Computed values

intermetallic Sr3Pt (No. 182) was studied in DFT-r2SCAN, where its formation energy per atom equals -0.58 eV per atom.

ZrTa2Mo2C5 (zirconium tantalum molybdenum carbide) (No. 12) ((100) in-plane biaxial strain of +3%) was studied in MVS, where its electronic density of states near the Fermi level (within about 0.2 eV) equals 0.225 states/eV per atom.

Within PET-MAD-S 1.6 (machine-learned potential), CaYSe2 (calcium yttrium selenide) (No. 166) ((0001) in-plane biaxial strain of +1.5%) is found to have a mean atomic volume of 25.2 Å³ per atom.

Within DFT-HSE06, intermetallic Co3Ag4Cu5 (No. 156) is found to have a formation energy per atom of 0.09 eV per atom.

Sr3Ga2As4 (C2/c) (+1.6% biaxial strain in the (100) plane) was studied in DFT-r2SCAN, where its mean atomic volume equals 27.7 Å³ per atom.

Within mTASK, Ag2ZnGeSe3Te (No. 40) is found to have an electronic density of states near the Fermi level (within about 0.4 eV) of 0.297 states/eV per atom.

Within PET-OMAD-S (machine-learned potential), intermetallic Zr8Zn4InGa3 (No. 71) ((010) in-plane biaxial strain of -4.5%) is found to have a strain energy Es of 27.97 meV per atom and an average in-plane stress (tensile positive) of -5.907 GPa.

Mg2Hg3SSe4 (No. 160) was studied in PET-OMat-S (machine-learned potential), where its isotropic shear modulus μ (Hill approximation) equals 15.18 GPa, its VRH-averaged elastic modulus E equals 40.79 GPa, its c11 equals 68.66 GPa, its c12 equals 33.29 GPa, its c13 equals 28.62 GPa and its c33 equals 72.36 GPa.